Simulation summary

compound, space group, case, theory, remark, result
an adatom of Pt on free-standing monolayer 1T-HfS2, -, -, r2SCAN+rVV10, such values missed their lab check, transition level above valence band (+2/+1) -0.31 eV; transition level below conduction band (+2/+1) 1.94 eV; transition level relative to the vacuum level (+2/+1) -7.02 eV; transition level above valence band (+1/0) 0.09 eV; transition level below conduction band (+1/0) 1.54 eV; transition level relative to the vacuum level (+1/0) -6.62 eV
3C-SiC, F-43m, interstitial Fe, HSE06 hybrid DFT, a lower state may be missing; less sure for a partly filled d or f shell; this method missed its lab check, transition level above valence band (+2/0) 1.39 eV; transition level below conduction band (+2/0) 0.84 eV
wurtzite cadmium sulfide, P6_3mc, nitrogen-on-sulfur substitution (N(S)), r2SCAN+rVV10 with HSE06 band edges, a charge may not be stable; this method missed its lab check, transition level above valence band (+3/+2) 0.06 eV; transition level below conduction band (+3/+2) 2.17 eV
"2H-MoS2 (monolayer, free-standing), defect: adjacent V_Mo + V_S", -, -, r2SCAN+rVV10, such values missed their lab check, transition level above valence band (-1/-2) 2.06 eV; transition level below conduction band (-1/-2) -0.29 eV; transition level relative to the vacuum level (-1/-2) -4.10 eV
added lanthanum atom in amorphous silicon oxycarbide with 9% C and no H, -, "lowest-energy site per supercell, averaged over supercells", DD-PBE0 on r2SCAN geometries, "not checked against measurements; the glass is a bond-switching model; a charge between them is left out, as it didn't stay on the guest", transition level above valence band (+3/+1) 3.46 eV
sapphire (alumina), -, "sulfur-on-oxygen substitution (S(O)), total spin moment of 1 μB in the +3 charge state and 0 μB in the +2 charge state, with a metastable structure in the +2 charge state", DD-r2SCAN, it has rearranged away from the named sites; one charge is never the lowest (negative U), transition level above valence band (+3/+2) 2.84 eV; transition level below conduction band (+3/+2) 7.31 eV
monoclinic gallium oxide, -, "cobalt-on-gallium substitution (Co(Ga)), ground-state configuration in each charge state", DD-r2SCAN, the spin is unsure; not checked against measurements, transition level above valence band (0/-1) 3.04 eV; pressure coefficient of the transition level's height above the valence band (0/-1) 42 meV/GPa; pressure coefficient of the transition level's depth below the conduction band (0/-1) 3 meV/GPa
alpha-quartz SiO2, P3221, "interstitial C, net spin 1 μB at charge -1 and 0 μB at charge -2", DD-r2SCAN, -, transition level above valence band (-1/-2) 8.80 eV; transition level below conduction band (-1/-2) 1.78 eV
ScAl7N8, Cm, "indium-on-aluminum substitution (In(Al)), ordered compound, not a random alloy, Wyckoff site 2a, 4 × N at d_avg = 1.91 Å", HSE06 hybrid DFT, a charge may not be stable; the host's gap may be too narrow, transition level above valence band (0/-1) 5.17 eV; transition level below conduction band (0/-1) 0.21 eV; transition level above valence band (-1/-2) 5.20 eV; transition level below conduction band (-1/-2) 0.18 eV
c-indium oxide, -, "palladium-on-indium substitution (Pd(In)), ground-state configuration in each charge state", r2SCAN meta-GGA, one charge would lose its carrier to a band; not checked against measurements, transition level above valence band (+1/0) 1.76 eV; pressure coefficient of the transition level's height above the valence band (+1/0) 16 meV/GPa; pressure coefficient of the transition level's depth below the conduction band (+1/0) 17 meV/GPa
α-AlF3, R-3c, Mo on Al's site, HSE06 hybrid DFT, less sure for a partly filled d or f shell; the carriers may be the host's own; a charge may not be stable; the host's gap may be too narrow, transition level above valence band (+3/+2) 0.59 eV; transition level below conduction band (+3/+2) 9.94 eV
an adatom of O on free-standing monolayer 2H-MoTe2, -, -, r2SCAN+rVV10, the same atoms are lower as another defect; such values missed their lab check, transition level above valence band (0/-1) 1.35 eV; transition level below conduction band (0/-1) -0.18 eV; transition level relative to the vacuum level (0/-1) -3.72 eV